Q: What does GGA-PBEsol give for 4H-Ag in P63/mmc (-4.5% biaxial strain in the (0001) plane, other dimensions held) (remark: doubtful)?
A: The energy difference ΔE with respect to the unstrained lattice is 74.02 meV/atom.

Q: What does WC give for rock-salt NaBr in Fm-3m (-1% uniaxial strain along [001])?
A: The energy difference ΔE with respect to the unstrained lattice is 0.370 meV/atom and the axial stress under uniaxial loading (tensile positive) is -0.435 GPa.

Task: estimate the PET-OMAD-S (machine-learned potential) result for ordered Ga0.5Al0.5As in P3m1 (+3.6% uniaxial deformation along [0001], cell otherwise fixed).
Answer: energy difference ΔE with respect to the unstrained lattice 12.36 meV/atom and axial stress under uniaxial loading (tensile positive) 4.621 GPa

Task: estimate the PET-MAD-S 1.6 (machine-learned potential) result for CrB-type BNi (under biaxial strain of +1% in the (001) plane).
Answer: energy difference ΔE with respect to the unstrained lattice 2.208 meV/atom and mean in-plane stress σ∥ (positive = tensile) 4.384 GPa

Task: estimate the DFT-LDA result for ordered Si0.5Sn0.5 in P-6m2 (-2.4% equibiaxial strain in (0001), other strain components zero).
Answer: energy difference ΔE with respect to the unstrained lattice 16.63 meV/atom and mean in-plane stress σ∥ (positive = tensile) -4.453 GPa

Q: What does GFN1-xTB (tight binding) give for Pt in Fm-3m (uniaxially strained by +4.5% along [110])?
A: The energy difference ΔE with respect to the unstrained lattice is -8.737 meV/atom and the axial stress under uniaxial loading (tensile positive) is -2.281 GPa.

Q: What does SevenNet-l3i5+D3(BJ) (machine-learned potential) give for 2H-S2Sn in P-3m1 (uniaxially strained by -2.25% along [1-100])?
A: The energy difference ΔE with respect to the unstrained lattice is 3.625 meV/atom and the axial stress under uniaxial loading (tensile positive) is -2.295 GPa.

Q: What does SevenNet-l3i5 (machine-learned potential) give for Ba2N in R-3m (under biaxial strain of +3% in the (0001) plane)?
A: The energy difference ΔE with respect to the unstrained lattice is 11.25 meV/atom and the mean in-plane stress σ∥ (positive = tensile) is 1.586 GPa.

Q: What does PET-OMAD-S (machine-learned potential) give for B1 CsF (-3% equibiaxial strain in (001), other strain components zero)?
A: The energy difference ΔE with respect to the unstrained lattice is 10.29 meV/atom and the mean in-plane stress σ∥ (positive = tensile) is -2.306 GPa.

Task: estimate the PET-OMAD-S (machine-learned potential) result for alpha-Ti in P63/mmc (under biaxial strain of -1.2% in the (0001) plane).
Answer: energy difference ΔE with respect to the unstrained lattice 3.100 meV/atom and mean in-plane stress σ∥ (positive = tensile) -2.208 GPa

Q: What does SevenNet-0 (machine-learned potential) give for tetragonal PbTiO3 in P4mm (+2.4% biaxial strain in the (001) plane) (remark: doubtful: it relaxed to a cell whose proportions differ from the given one's by over 8%)?
A: The energy difference ΔE with respect to the unstrained lattice is 6.320 meV/atom and the mean in-plane stress σ∥ (positive = tensile) is 2.816 GPa.

Task: estimate the WC result for ordered Mg0.5Zn0.5S0.5Se0.5 in P3m1 (under biaxial strain of -1.5% in the (0001) plane).
Answer: energy difference ΔE with respect to the unstrained lattice 3.195 meV/atom and mean in-plane stress σ∥ (positive = tensile) -1.527 GPa